compound; symmetry; case; theory; remark; result
cubic diamond (C); -; substitutional selenium dopant (Se_C), net spin 0 μB at charge +2 and 1 μB at charge +1; HSE06; -; "(2+/1+) double donor level above the valence band 2.91 eV; (2+/1+) double donor level below the conduction band 2.38 eV"
wurtzite GaN; P63mc; manganese dopant on a gallium site adjacent to a tin dopant on a gallium site (Mn_Ga–Sn_Ga), net spin 3 μB at charge +2 and 4 μB at charge +1; r²SCAN; "the pair isn't bound at some charges; this method missed its lab check"; "(2+/1+) double donor level above the valence band 0.37 eV; (2+/1+) double donor level below the conduction band 1.99 eV"
ZB GaAs; -; iridium dopant on a gallium site (Ir_Ga), net spin 0 μB at charge +2 and 1 μB at charge +1; HISS; this method missed its lab check; "(2+/1+) double donor level above the valence band 0.12 eV; (2+/1+) double donor level below the conduction band 1.60 eV"
MgZnSe2; P-4m2; silicon in an interstitial position (Si_i), an ordered alloy; r²SCAN+rVV10 with HSE06 band edges; "a lower state may be missing; a charge may not be stable; the host's gap may be too narrow"; "(2+/1+) double donor level above the valence band 1.41 eV; (2+/1+) double donor level below the conduction band 1.53 eV; (1+/0) donor level above the valence band 1.58 eV; (1+/0) donor level below the conduction band 1.36 eV; (0/2-) transition level above the valence band 2.82 eV; (0/2-) transition level below the conduction band 0.12 eV"
InAl3P4; P-43m; interstitial Ni, an ordered alloy; G₀W₀@r²SCAN + r²SCAN relaxation energies; "a lower state may be missing; less sure for a partly filled d or f shell; the host's gap may be too narrow; not converged with the cell's size; not checked against measurements"; (1+/0) donor level above the valence band 1.04 eV
baddeleyite-type HfO2; -; silicon dopant on a hafnium site adjacent to a tin dopant on a hafnium site (Si_Hf–Sn_Hf), in its lowest form at each charge; HSE06; "its two charges lie on unlike sites or axes; not checked against measurements"; "(0/2-) transition level above the valence band 4.23 eV; pressure coefficient of the (0/-2) charge transition level with respect to the valence band edge 35 meV/GPa; shift per unit pressure of the (0/-2) trap depth measured from the conduction band edge, EC − ET -34 meV/GPa"
HfZrO4; Pc; La on Zr's site next to Ta on Hf's site, an ordered alloy, in its lowest form at each charge; DD-r²SCAN; not checked against measurements; "(0/1-) acceptor level above the valence band 5.16 eV; pressure coefficient of the (0/-1) charge transition level with respect to the valence band edge 14 meV/GPa; shift per unit pressure of the (0/-1) trap depth measured from the conduction band edge, EC − ET 0 meV/GPa"
substrate-free 1L 2H-MoSe2 with one Zr adatom; -; -; rev-vdW-DF2; "the same atoms are lower as another defect; such values missed their lab check"; "(1+/0) donor level above the valence band 0.74 eV; (1+/0) donor level below the conduction band 0.76 eV; ε(+1/0) vs. vacuum -4.80 eV; (0/1-) acceptor level above the valence band 1.61 eV; (0/1-) acceptor level below the conduction band -0.12 eV; ε(0/-1) vs. vacuum -3.92 eV"
InGaZnO4; P2/m; lithium dopant on a zinc site adjacent to fluorine in an interstitial position (Li_Zn–F_i), with its cations ordered, net spin 1 μB at charge -1 and 0 μB at charge -2; HSE06; the pair isn't bound at some charges; "(1-/2-) double acceptor level above the valence band 1.53 eV; (1-/2-) double acceptor level below the conduction band 1.49 eV"
monoclinic ZrO2; P21/c; As on O's site, on the O site with 3 Zr neighbours at a mean 2.09 Å, net spin 1 μB at charge +6 and 0 μB at charge +5, in a metastable form at charge +5; DD-r²SCAN; "it has rearranged away from the named sites; one charge is never the lowest (negative U); an unsure charge correction"; "(6+/5+) transition level above the valence band 1.46 eV; (6+/5+) transition level below the conduction band 4.55 eV"
Nb substituting for W next to F substituting for S in free-standing single-layer 2H-WS2; -; -; HSE06; "depends on the cell's size; such values missed their lab check"; "(1+/0) donor level above the valence band -0.27 eV; (1+/0) donor level below the conduction band 2.63 eV; ε(+1/0) vs. vacuum -6.38 eV"
3R-MoS2; R3m; scandium dopant on a molybdenum site (Sc_Mo); DD-RSH-CAM; "less sure for a partly filled d or f shell; a charge may not be stable; this method missed its lab check"; "(2-/3-) triple acceptor level above the valence band 1.23 eV; (2-/3-) triple acceptor level below the conduction band 0.09 eV"
argutite (GeO2); -; aluminum dopant on a germanium site adjacent to a silicon dopant on a germanium site (Al_Ge–Si_Ge), in its lowest form at each charge; DD-r²SCAN; "its two charges lie on unlike sites or axes; not checked against measurements"; "(0/1-) acceptor level above the valence band 1.02 eV; pressure coefficient of the (0/-1) charge transition level with respect to the valence band edge -6 meV/GPa; shift per unit pressure of the (0/-1) trap depth measured from the conduction band edge, EC − ET 58 meV/GPa"
normal spinel MgAl2O4; -; silver dopant on a magnesium site (Ag_Mg); HSE06; "less sure for a partly filled d or f shell; the host's gap may be too narrow"; "(2+/1+) double donor level above the valence band 0.41 eV; (2+/1+) double donor level below the conduction band 6.77 eV; (1+/0) donor level above the valence band 1.26 eV; (1+/0) donor level below the conduction band 5.92 eV; (0/1-) acceptor level above the valence band 2.58 eV; (0/1-) acceptor level below the conduction band 4.60 eV"
Hf_Pt in free-standing monolayer 1T-PtSe2; -; -; rev-vdW-DF2; such values missed their lab check; "(1+/0) donor level above the valence band -0.17 eV; (1+/0) donor level below the conduction band 1.48 eV; ε(+1/0) vs. vacuum -6.04 eV"
Al2SbAs; P-4m2; carbon dopant on an antimony site (C_Sb), an ordered alloy; DD-RSH-CAM + a hydrogenic model with r²SCAN's band mass; "spin-orbit coupling matters here, and is left out; this method missed its lab check"; "(0/1-) acceptor level above the valence band 0.05 eV; (0/1-) acceptor level below the conduction band 1.38 eV"
substrate-free 1L 2H-MoTe2 with one Mg adatom; -; -; r²SCAN+rVV10; "the carrier is lower when delocalised; such values missed their lab check"; "(0/1-) acceptor level above the valence band 1.45 eV; (0/1-) acceptor level below the conduction band -0.27 eV; ε(0/-1) vs. vacuum -3.63 eV"
alpha-quartz SiO2; P3221; Al on Si's site next to Zr on Si's site, net spin 2 μB at charge +1 and 1 μB at charge 0, in a metastable form at charge 0; r²SCAN; "it has rearranged away from the named sites; the same atoms are lower as another defect; one charge would lose its carrier to a band; this method missed its lab check"; "(1+/0) donor level above the valence band -0.58 eV; (1+/0) donor level below the conduction band 7.18 eV"
anosovite-type Ta3N5; -; iridium dopant on a tantalum site (Ir_Ta), on the 8f site with 6 N neighbours at a mean 2.09 Å; r²SCAN with HSE06 band edges; "spin-orbit coupling matters here, and is left out; less sure for a partly filled d or f shell"; "(3+/1+) transition level above the valence band 0.77 eV; (3+/1+) transition level below the conduction band 1.50 eV; (1-/2-) double acceptor level above the valence band 1.55 eV; (1-/2-) double acceptor level below the conduction band 0.72 eV"
diamond cubic Si; Fd-3m; substitutional zinc dopant adjacent to iron in an interstitial position (Zn_Si–Fe_i), in its lowest form at each charge; DD-r²SCAN; -; "(0/1-) acceptor level above the valence band 0.70 eV; pressure coefficient of the (0/-1) charge transition level with respect to the valence band edge -11 meV/GPa; shift per unit pressure of the (0/-1) trap depth measured from the conduction band edge, EC − ET -6 meV/GPa"
zinc-blende GaP; -; rhodium dopant on a gallium site (Rh_Ga), net spin 3 μB at charge -1 and 2 μB at charge -2; HISS; this method missed its lab check; "(1-/2-) double acceptor level above the valence band 2.06 eV; (1-/2-) double acceptor level below the conduction band 0.48 eV"
Si2N2O; Cmc21; antisite oxygen on the nitrogen sublattice (O_N), net spin 0 μB at charge +1 and 1 μB at charge 0; DD-r²SCAN; one charge is never the lowest (negative U); "(1+/0) donor level above the valence band 5.46 eV; (1+/0) donor level below the conduction band 2.59 eV"
4H-SiC; -; phosphorus dopant on a carbon site adjacent to a carbon-site vacancy (P_C–V_C), on the quasi-cubic site of C and the quasi-cubic site of C, net spin 0 μB at charge +3 and 1 μB at charge +2; r²SCAN; "the pair isn't bound at some charges; this method missed its lab check"; "(3+/2+) triple donor level above the valence band 0.47 eV; (3+/2+) triple donor level below the conduction band 2.14 eV"
rhombohedral YOF; R-3m; Ir on Y's site; G₀W₀@r²SCAN + r²SCAN relaxation energies; "spin-orbit coupling matters here, and is left out; less sure for a partly filled d or f shell; a charge may not be stable; the host's gap may be too narrow; not converged with the cell's size; not checked against measurements"; (2+/1+) double donor level above the valence band 2.62 eV
MgZn7Se8; F-43m; germanium dopant on a selenium site (Ge_Se), an ordered alloy, on the 16e site with 4 Zn neighbours at a mean 2.47 Å; G₀W₀@r²SCAN + r²SCAN relaxation energies; "an unsure finite-size correction; may be too deep; the host's gap may be too narrow; not converged with the cell's size; not checked against measurements"; (4+/2+) transition level above the valence band 0.49 eV
Mg3CdTe4; P-43m; germanium dopant on a magnesium site (Ge_Mg), an ordered alloy; HSE06; "spin-orbit coupling matters here, and is left out; the host's gap may be too narrow"; "(2+/1+) double donor level above the valence band 0.76 eV; (2+/1+) double donor level below the conduction band 2.00 eV; (1+/0) donor level above the valence band 1.10 eV; (1+/0) donor level below the conduction band 1.66 eV"
monoclinic Ga2O3; -; iron dopant on a gallium site adjacent to lithium in an interstitial position (Fe_Ga–Li_i), in its lowest form at each charge; HSE06; not checked against measurements; "(1+/0) donor level above the valence band 3.07 eV; pressure coefficient of the (+1/0) charge transition level with respect to the valence band edge 13 meV/GPa; shift per unit pressure of the (+1/0) trap depth measured from the conduction band edge, EC − ET 33 meV/GPa"
aluminum substituting for tin in a free-standing black-phosphorus-like puckered SnSe monolayer; -; -; rev-vdW-DF2; "the same atoms are lower as another defect; such values missed their lab check"; "(0/1-) acceptor level above the valence band 0.85 eV; (0/1-) acceptor level below the conduction band 0.16 eV; ε(0/-1) vs. vacuum -3.68 eV"
wurtzite AlN; P63mc; gallium dopant on an aluminum site adjacent to an aluminum-site vacancy (Ga_Al–V_Al), net spin 2 μB at charge +1 and 3 μB at charge 0; DD-r²SCAN; may be a broken-symmetry spin state; "(1+/0) donor level above the valence band 1.66 eV; (1+/0) donor level below the conduction band 4.98 eV"
c-In2O3; -; selenium dopant on an oxygen site (Se_O), net spin 0 μB at charge +6 and 1 μB at charge +5; r²SCAN; "it has rearranged away from the named sites; one charge is never the lowest (negative U); an unsure charge correction; this method missed its lab check"; "(6+/5+) transition level above the valence band 0.03 eV; (6+/5+) transition level below the conduction band 1.64 eV"
interstitial Co in amorphous Y2O3; -; mean over cells' lowest sites; r²SCAN+rVV10 on r²SCAN geometries; "not checked against measurements; a learned potential made the glass"; "(3+/2+) triple donor level above the valence band 0.97 eV; (2+/1+) double donor level above the valence band 1.98 eV; (1+/0) donor level above the valence band 3.19 eV"
B-Nb2O5; -; indium dopant on a niobium site (In_Nb); DD-RSH-CAM; -; "(0/1-) acceptor level above the valence band 1.61 eV; (0/1-) acceptor level below the conduction band 3.21 eV"